Simulation summary

1. freestanding HfO2 membrane with (100) faces and 5 cation layers, derived from the cubic Fm-3m polymorph, adsorbate-free, no symmetry breaking allowed: one-shot HSE06 on r²SCAN+rVV10 orbitals and geometries (remark: not checked against measurements; keeps its phase only while its symmetry is held; the k-mesh can miss a band edge) VBM depth below the mean vacuum level of the two faces 8.32 eV, depth of the conduction band minimum below the vacuum level, averaged over both faces 3.27 eV, theoretical band gap (counting any surface states) 5.05 eV
2. clean W(110) surface, reaction Hf(NO3)4 → HfN4O12* (with its ring open) at a full inhibitor layer of aniline (bound by aniline → C6H6N* + ½ H2; 2.0 per nm²), in-plane cell area 1.48 nm², pressure of the gas 10 Pa: transition-state theory on r²SCAN+rVV10 (remark: not checked against measurements; from a constrained structure, not a true saddle; with estimated vibrations) log10 of the reaction probability at 250 °C 0.0
3. ZrAl (Cmcm), 0.2 atomic percent excess zirconium: PBEsol + transition-state theory with r²SCAN vibrations (remark: the same calculation in r2SCAN missed its lab check on diffusion in compounds; a lower path may exist) diffusion activation energy Q of Zr in the c direction at 300 °C (net atomic transport, not tracer) 2.07 eV, base-10 logarithm of the net-transport diffusion coefficient of zirconium along [001], as distinct from its tracer value, in cm²/s at 100 °C -33.8, base-10 logarithm of the net-transport diffusion coefficient of zirconium along [001], as distinct from its tracer value, in cm²/s at 300 °C -24.0, base-10 logarithm of the net-transport diffusion coefficient of zirconium along [001], as distinct from its tracer value, in cm²/s at 400 °C -21.3
4. InGaZnO4 (amorphous, low density, 5.24 g/cm³), Zn atom (bonded to 4 O; 3.34 Å from the defect) at an O vacancy (charge 0; the missing O was bonded to 2 In and 2 Zn; nearest metals In at 1.5 Å, Zn at 2.3 Å, In at 2.3 Å, Zn at 3.3 Å and Ga at 3.4 Å): r2SCAN (remark: not checked against measurements; a learned potential made the glass; with the core hole its sign may differ) initial-state Zn 1s binding energy relative to the average for zinc in the defect-free film 0.19 eV, initial-state contribution to the Zn 1s binding energy shift, referenced to the same atom with no defect present 0.54 eV
5. a-Ta2O5 with a surface OH coverage of 4.7 per nm², reaction Ru(tmm)(CO)3 → Ru(tmm)(CO)2* + CO (Ru(tmm)(CO)3 = tricarbonyl(trimethylenemethane)ruthenium) at a full inhibitor layer of bis(dimethylamino)dimethylsilane (bound by SiMe2(NMe2)2 + H* → SiC4H12N* + C2H7N; 3.1 per nm²), less one molecule per cell,, in-plane cell area 1.27 nm², pressure of the gas 10 Pa: transition-state theory on HSE06-D3(BJ)//r²SCAN+rVV10 (remark: not checked against measurements; one patch of a glass that a learned potential made; other bonds change too; the slab has a lower form; with estimated vibrations) log10 of the net rate per site in s⁻¹ at 150 °C, ignoring competing reactions -17.4, log10 of the net rate per site in s⁻¹ at 250 °C, ignoring competing reactions -14.2, log10 of the net rate per site in s⁻¹ at 350 °C, ignoring competing reactions -12.1
6. gas-phase dissociation nPrSH → nPr + SH, parent molecule: 1-propanethiol: CCSD(T)//ωB97X-D3(BJ) (remark: not checked against measurements) bond cleavage energy at 0 K 3.12 eV
7. aqueous reaction between the HF2⁻ anion and Si(OH)3-CH2SiH3 (a cluster analogue of SiC or SiCO) that breaks the Si–C linkage, 6 added explicit waters, c(etchant) = 1 mol/L, along the associative path: PBE0-D3(BJ)/SMD//B3LYP-D4 (remark: this method missed its lab check; the change with temperature is unreliable) log10 k (Eyring, per bond, k in s⁻¹, 80 °C, 1 M etchant) -9.9
8. CH3C(O)CC(CH3)O* on Al/Rh-terminated RhAl(110): rev-vdW-DF2 shortest O–Al bond length between adsorbate and surface 1.86 Å, shortest C–Rh bond length between adsorbate and surface 2.25 Å, longest C–C bond in the adsorbed species 1.50 Å, r(C–O) within the adsorbate 1.30 Å
9. W on Pt's site in free-standing monolayer 1T-PtSe2: HSE06 (remark: a hybrid suits the metal reservoir poorly; not checked against measurements) formation energy when neutral (from bcc W and fcc Pt) 1.47 eV
10. monoclinic HfO2(001) on amorphous SiO2, O atom (bonded to 3 Hf at 2.02 to 2.18 Å; 2.5 Å from the defect's centre; 3.2 Å into the monoclinic HfO2 from the interface) at an O vacancy (charge 0; 1.8 Å into the monoclinic HfO2 from the interface) in a stack: PBEsol ΔSCF on HSE06 geometries (remark: atoms' shifts narrowly missed their lab check; one small model of the interface) ΔEB(O 1s) relative to the average inside defect-free monoclinic HfO2 -0.09 eV, initial-state binding-energy shift ΔE_init of O 1s w.r.t. the interior average of pristine monoclinic-phase HfO2 -0.06 eV, final-state relaxation contribution to the O 1s BE shift relative to the average for atoms inside pristine monoclinic HfO2 -0.03 eV
11. gaseous B(OiPr)3, name: triisopropoxyborane: ωB97M-V//ωB97X-D3(BJ) (remark: not checked against measurements) IE_v 9.95 eV, adiabatic ionization energy (rearranged cation) 8.80 eV
12. one Al atom on free-standing monolayer 1H-WSe2 with O in place of one Se of the upper face, where it lands from above, in a periodic sheet of 81 atoms: r²SCAN+rVV10 (remark: the spin state depends on the k-mesh) energy of the highest occupied state referenced to the atom-side vacuum level -3.76 eV, energy of the lowest unoccupied state referenced to the atom-side vacuum level -3.67 eV
13. bare Cu(111), C atom (in C2H5S; bonded to 2 H, C and S) of the adsorbed product of the step EtSH → SEt* + H* (EtSH dissociates at a bond to H), coverage 1.14 per nm²: PBEsol ΔSCF on r²SCAN+rVV10 geometries (remark: its lab check passed, but had no case like this; the product may have lower forms) carbon 1s electron binding energy below the Fermi level after calibration against a single experimental peak 284.58 eV
14. wurtzite gallium nitride, N antisite on the Ga site, charge +3, spin 1/2, about Cs symmetry, nucleus: Ga with 4 N at 1.93 to 1.97 Å, 4.96 Å from the atom with the most spin: HSE06 CQ(⁶⁹Ga) 12.2 MHz, EFG asymmetry parameter η 0.20, spin-up minus spin-down electron count in the atom's Voronoi cell 0.000 electrons
15. O interstitial in an amorphous Ga-Zn mixed oxide (Ga:Zn = 5:1 by moles of metal), at a site where it rests at charge 0 as a peroxide ion, with O bonded to Ga at 1.94 Å, Ga at 2.27 Å, and O bonded to Ga at 1.92 Å, Zn at 2.25 Å, Ga at 2.32 Å, Fermi level at the conduction band minimum, against ½O2: HSE06 (remark: a learned potential made the glass; not checked against measurements, and a related check on crystals missed; one site in one model) E^f (q = 0) 1.40 eV, E^f (q = -2) -2.32 eV
16. V + Ga system (two neutral atoms in free space), lowest-lying state found, measured from the free-atom dissociation limit: scalar-relativistic LDA (remark: not checked against measurements) potential energy of interaction with the atoms 0.6 Å apart 636.1 eV, potential energy of interaction with the atoms 0.7 Å apart 370.3 eV, potential energy of interaction with the atoms 0.8 Å apart 229.2 eV, potential energy of interaction with the atoms 0.9 Å apart 145.6 eV, potential energy of interaction with the atoms 1 Å apart 91.71 eV, potential energy of interaction with the atoms 1.1 Å apart 57.40 eV
17. bare Si(100), with buckled dimers (p(2×2)), one impact of a neutral 5 eV H atom, incident along the normal, on a line that passes 1.79 Å from Si at the top and 0.84 Å from Si 1.4 Å below the top, slab at 0 K, depths below the host's highest atom, negative above it: r²SCAN molecular dynamics (remark: the total energy wasn't well conserved; one trajectory, not a mean) ΔPE at 104.1 fs 1.12 eV, ΔPE at 146.2 fs 1.16 eV
18. molybdenum (Mo) (Im-3m), relaxed shear on the (112) plane in the [-1-11] direction at a fixed hydrostatic pressure of −2 GPa, stress and strain measured from equilibrium at that pressure: r2SCAN relative volume change at 1.4% shear strain 0.0 %, relative volume change at 3.5% shear strain 0.1 %, relative volume change at 7% shear strain 0.2 %, relative volume change at 10.5% shear strain 0.4 %, relative volume change at 14% shear strain 0.8 %, relative volume change at 15.8% shear strain 0.9 %
19. the third transition state in the aqueous cleavage of the Zr-O bond of Zr(OH)3-OZr(OH)3 (a cluster model of ZrO2) by H2SO4, 3 further explicit waters, etchant at 1 mol/L, its parts already together, a path on which the metal first binds the new group; at this point: Zr-O breaks: B3LYP-D4/C-PCM zirconium–oxygen separation along the bond to the leaving group 3.048 Å, imaginary frequency magnitude 73 cm-1
20. amorphous oxide with a metal composition of In:Ga:Zn = 1:3:6, Ga atom (bonded to 4 O; 3.52 Å from the defect) at an O vacancy holding two H (charge +2; as one H on metal and a hydroxyl; the missing O was bonded to 1 In, 1 Ga and 2 Zn; nearest metals Ga at 1.9 Å, Zn at 2.0 Å, Zn at 2.2 Å, In at 3.1 Å and Ga at 3.5 Å): r2SCAN (remark: such values missed their lab check; a learned potential made the glass) ⁷¹Ga NMR quadrupolar coupling parameter C_Q 20.8 MHz, EFG asymmetry parameter η 0.51
21. palladium diphosphide (PdP2) (C2/c): rev-vdW-DF2 maximum phonon frequency without LO-TO splitting 461 cm-1, E_ZPE 0.051 eV atom⁻¹, vibrational contribution to the molar entropy at 298 K, per mole of formula units 70.8 J/(mol K)
22. ordered Hf0.5Zr0.5O2 (Pc), F–N defect pair (F_O–N_O), alloy with ordered site occupancies, energetically preferred defect structure taken separately for each charge: HSE06 (remark: not checked against measurements) hydrostatic strain-induced shift in formation energy for charge state q = 0 at ΔV/V = -1.5% 46 meV, hydrostatic strain-induced shift in formation energy for charge state q = 0 at ΔV/V = +1.5% -42 meV, ΔE_form (-2% biaxial strain, (001) plane, q = 0) 57 meV, ΔE_form (+2% biaxial strain, (001) plane, q = 0) -37 meV, strain-induced shift in formation energy for charge state q = 0, uniaxial stress along [100], ε = -1% 0 meV, strain-induced shift in formation energy for charge state q = 0, uniaxial stress along [100], ε = +1% 3 meV
23. the gas-phase dissociative ionization e⁻ + Rh(C5Me5)(CO) → Rh(CO)⁺ + C5Me5 + 2 e⁻: B2GP-PLYP-D3(BJ)//ωB97X-D3(BJ) (remark: not checked against measurements; a ground state's spin is unsure) thermochemical threshold Eth(0 K) 11.28 eV
24. the gas-phase dissociative electron attachment e⁻ + RhCp(C4H6) → Rh(C4H6) + Cp⁻, ligand: butadiene: ωB97M-V//ωB97X-D3(BJ) (remark: not checked against measurements) thermochemical threshold Eth(0 K) 2.47 eV